Computed values

Compound  Symmetry  Method  Remark  Highest optical phonon frequency at Γ [cm⁻¹]
MgZn4S2Se3  R3m  GGA-PBEsol  without LO-TO splitting  351